1. Ga in place of one Ti atom 0.4 Å below the Si/Ti-terminated TiSi(210) surface, axes b < c < a: r2SCAN+rVV10 on rescaled rev-vdW-DF2 geometries (remark: the same calculation in rev-vdW-DF2 missed its lab check on pure metals) substitution energy (Ga taken from gaseous GaH3 minus 3/2 H2, Ti returned to solid Ti) 0.15 eV, segregation energy (from the like site 5.1 Å deep, negative if this site is favored) -2.11 eV